polar Pca2_1 Hf<sub>0.5</sub>Zr<sub>0.5</sub>O<sub>2</sub>(001) slab between the (110) faces of two tungsten electrodes shorted together, 8 cation planes thick, ordered alloy, bcc W strained to fit the film, abrupt single-domain model, polarization counted from cubic fluorite, with Nb in place of the metal of the electrode's first plane at its top interface, polarized away from the top interface by r²SCAN+rVV10 (remark: not checked against measurements) => out-of-plane electric field in the film (negative when opposite to the polarization) 4.9 MV/cm
polar Pca2_1 Hf<sub>0.5</sub>Zr<sub>0.5</sub>O<sub>2</sub>(001) slab between the (110) faces of two molybdenum electrodes shorted together, 8 cation planes thick, ordered alloy, bcc Mo strained to fit the film, abrupt single-domain model, polarization counted from cubic fluorite, with Hf in place of all the outermost cations at its top interface, polarized away from the top interface by PBEsol on r²SCAN+rVV10 geometries (remark: not checked against measurements) => out-of-plane electric field in the film (negative when opposite to the polarization) 0.5 MV/cm